DFT results

When LiMgP (Pnma) is calculated with PBEsol (remark: doubtful), the electron effective mass is 0.31 electron masses. When Sc3InAlN5 (Cm, No. 8) (+1.2% biaxial strain in the (100) plane) is calculated with PBE, the electron effective mass is 0.48 electron masses.